orthorhombic HgCu$_2$GeTe$_2$Se$_2$ (Fmm2)
functional: r2SCAN+rVV10
reflectance dip wavelength: 520 nm
reflectance at the dip minimum: 31 %

tetragonal AuHf$_2$Sb$_3$ (P$\bar{4}$m2)
functional: DFT-r2SCAN
reflectance dip wavelength: 520 nm
reflectance at the dip minimum: 40 %